At the r2SCAN meta-GGA level, Y3PdZn3Si2 (space group P-62m) shows a DOS within ~0.2 eV of EF of 0.398 states/eV per atom.

According to PET-OMAD-S (machine-learned potential), Cd3S2Te (space group Imm2) has a formation energy of -0.53 eV atom⁻¹.

According to PET-MAD-S 1.6 (machine-learned potential), Zn2HgSe2Te (space group Cm) has a formation energy of -0.55 eV atom⁻¹.

At the PET-OMat-S (machine-learned potential) level, cubic Ga1 Li3 (space group Fm-3m) ((110)-plane biaxial strain: -3.6%) shows a volume per atom of 15.0 Å^3/atom.

According to r2SCAN meta-GGA, monoclinic Ge6 Si3 Sn1 (space group Cm) has a volume per atom of 23.0 Å^3/atom.

At the HSE06 hybrid DFT level, tetragonal Ag2 Ge1 Mg1 Se4 (space group I-4) (uniaxial strain ε = +1.6% along [100]) shows a min. optical phonon freq. at Γ (imag. as negative) of 26.98 cm^-1.

At the DFT-LDA level, trigonal Cd3 Mg1 Se3 Te1 (space group P3m1) (at the lattice parameters of MgZn3Se3Te) shows a theoretical lowest direct bandgap of 0.276 eV.

At the HSEsol level, tetragonal Ba2 F1 O3 Sc1 (space group P4/nmm) shows a theoretical band gap of 4.97 eV.